DFT results

Compound, Case, Theory, Remark, Energy of the segregated solute minus that of the solute on a substitutional site in bulk RhAl [eV]
"RhAl (CsCl prototype), Σ3 (112)[11̄0] symmetric tilt grain boundary, Mg on Rh site", "substituting for Rh 1.4 Å from the boundary plane, one solute atom per 0.87 nm²", DFT-r2SCAN, not checked against measurements, -1.13